According to PBEsol ΔSCF on r2SCAN+rVV10 geometries, a surface O atom (bonded to H and 2 Hf, and to Zr of the adsorbate; 1.1 Å below the adsorbate-free surface's top heavy atom) beside the adsorbed product of the step O-H* + Zr(NMe2)4 → O-Zr(NMe2)3* + HNMe2 on amorphous HfO2 surface with OH at an areal density of 6.7 nm⁻² (adsorbed at an areal density of 0.84/nm²) (remark: its lab check passed, but had no case like this; one small patch, and a learned potential made the glass; the product may have lower forms) has a core-level O 1s binding energy (from the vacuum level of the adsorbate-free surface, calibrated to one measured line) of 536.80 eV and a core-level O 1s binding-energy shift (relative to the substrate's own line) of 2.28 eV.
At the HSE06 ΔSCF on r2SCAN+rVV10 geometries level, a surface O atom (bonded to Zn, and to Sn of the adsorbate; 0.7 Å above the adsorbate-free surface's top heavy atom) beside the adsorbed product of the step O-H* + Sn(tBu)(NMe2)3 → O-Sn(tBu)(NMe2)2* + HNMe2 on hydroxylated wurtzite ZnO(0001), with 5.6 bridging OH per nm² (coverage 0.92 per nm²) (remark: its lab check passed, but had no case like this; the slab has an unscreened polarization field; the slab's own field lowers the top's lines by roughly 0.2 eV against the substrate's; the product may have lower forms) shows a core-level O 1s binding energy (from the vacuum level of the adsorbate-free surface, calibrated to one measured line) of 531.91 eV and a core-level O 1s binding-energy shift (relative to the substrate's own line) of -1.21 eV.
At the PBEsol ΔSCF on r2SCAN+rVV10 geometries level, an O atom (in C4H10AlO4; bonded to C and Al; accepting an H bond from O) of the adsorbed product of the step O-AlMe(OiPr)* + O3 → O-Al(OiPr)(OOOMe)* (earlier: AlMe2(OiPr) monomer binds at O-H and loses Me as CH4) on hydroxyl-covered (0001) face of alpha-Al2O3 bearing 15.3 bridged OH groups per square nanometre (adsorbed at an areal density of 0.73/nm²) (remark: its lab check passed, but had no case like this; the product may have lower forms) shows a core-level O 1s binding energy (from the vacuum level of the adsorbate-free surface, calibrated to one measured line) of 534.89 eV and a core-level O 1s binding-energy shift (relative to the substrate's own line) of 0.55 eV.
At the HSE06 ΔSCF on r2SCAN+rVV10 geometries level, a surface O atom (bonded to H and Zr, and to Si of the adsorbate; 0.9 Å above the adsorbate-free surface's top heavy atom) beside intact adsorbed SiH3(NiPr2) on hydroxylated monoclinic ZrO2 (-111) facet with 4.5 μ-OH groups per nm² (adsorbed at an areal density of 0.75/nm²) (remark: its lab check passed, but had no case like this; a bond of the surface opens) shows a core-level O 1s binding energy (from the vacuum level of the adsorbate-free surface, calibrated to one measured line) of 536.76 eV and a core-level O 1s binding-energy shift (relative to the substrate's own line) of 2.13 eV.
At the PBEsol ΔSCF on r2SCAN+rVV10 geometries level, an O atom (in C6H15O6Si; bonded to H and O; accepting an H bond from O, donating an H bond to O) of the adsorbed product of the step O-Si(OEt)3* + O3 → O-Si(OEt)2(OCHMe-OOOH)* (earlier: Si(OEt)4 binds at O-H and loses OEt as EtOH) on α-cristobalite SiO2(101) with 4.9 single silanols per nm² (coverage 0.61 per nm²) (remark: its lab check passed, but had no case like this; the product may have lower forms; less sure, as electrons probably drifted into a level that the hole pulls down) shows a core-level O 1s binding energy (from the vacuum level of the adsorbate-free surface, calibrated to one measured line) of 540.09 eV and a core-level O 1s binding-energy shift (relative to the substrate's own line) of 2.15 eV.
At the PBEsol ΔSCF on r2SCAN+rVV10 geometries level, an O atom (in N2O; bonded to N, and to Si of the surface) of reacted N2O (turned into CH3N2O (with CH3 from the slab, on Si)) on Si(111), with one CH3 on each top Si atom (coverage 0.87 per nm²) (remark: other products may be lower) shows a core-level O 1s binding energy (from the vacuum level of the adsorbate-free surface, calibrated to one measured line) of 536.15 eV.
At the RPBE ΔSCF on r2SCAN+rVV10 geometries level, an O atom (in C11H10Co2O5; bonded to C; O-C 1.16 Å; one of 4 alike) of the adsorbed product of the step CCTBA → CO* + C11H10Co2O5* (CCTBA dissociates at its Co-C bond) on uncovered (111) face of copper (adsorbed at an areal density of 1.14/nm²) (remark: its lab check passed, but had no case like this; the product may have lower forms) shows a core-level O 1s binding energy (from the Fermi level, calibrated to one measured line) of 531.83 eV.
According to HSE06 ΔSCF on r2SCAN+rVV10 geometries, a surface O atom (bonded to Mo of the adsorbate; 3.0 Å above the adsorbate-free surface's top heavy atom) beside reacted MoF6 (split into F5MoO (with O from the slab, on In) and F (on In)) on fluorinated bixbyite In2O3(111) surface (3.4 bridging F/nm²) (adsorbed at an areal density of 0.56/nm²) (remark: its lab check passed, but had no case like this; other products may be lower; less sure, as electrons probably drifted into a level that the hole pulls down) has a core-level O 1s binding energy (from the vacuum level of the adsorbate-free surface, calibrated to one measured line) of 538.03 eV and a core-level O 1s binding-energy shift (relative to the substrate's own line) of 2.67 eV.
According to HSE06 ΔSCF on r2SCAN+rVV10 geometries, a surface O atom (bonded to Ga, and to Si of the adsorbate; 0.3 Å above the adsorbate-free surface's top heavy atom) beside reacted SiHCl3 (split into Cl2HSi (on Ga and O) and Cl (on Ga)) on bare (010) face of beta-Ga2O3 (adsorbed at an areal density of 0.73/nm²) (remark: its lab check passed, but had no case like this; the surface is metastable, as it has a lower form; other products may be lower) has a core-level O 1s binding energy (from the vacuum level of the adsorbate-free surface, calibrated to one measured line) of 537.98 eV and a core-level O 1s binding-energy shift (relative to the substrate's own line) of 1.68 eV.
At the HSE06 ΔSCF on r2SCAN+rVV10 geometries level, a surface O atom (bonded to Ga and Zn, and to Ta of the adsorbate; 0.9 Å below the adsorbate-free surface's top heavy atom) beside the adsorbed product of the step O-Ta(NtBu)(NEt2)2* + H2O → O-Ta(NtBu)(NEt2)(OH)* + HNEt2 (earlier: Ta(NtBu)(NEt2)3 binds at O-H and loses NEt2 as HNEt2) on amorphous InGaZnO4 surface with OH at an areal density of 6.9 nm⁻² (adsorbed at an areal density of 0.86/nm²) (remark: its lab check passed, but had no case like this; one small patch, and a learned potential made the glass; the surface is metastable, as it has a lower form; the product may have lower forms) shows a core-level O 1s binding energy (from the vacuum level of the adsorbate-free surface, calibrated to one measured line) of 534.72 eV and a core-level O 1s binding-energy shift (relative to the substrate's own line) of 0.18 eV.